First-principles data

DFT-HSE06 run on monoclinic ordered Zn₀.₆₂₅Hg₀.₃₇₅Se₀.₅Te₀.₅ [Cm] (remark: doubtful: it includes the strain energy of another functional's geometry) finished: ΔE_mix vs. P3m1 Zn₂SeTe and P3m1 Hg₂SeTe = 15.69 meV/atom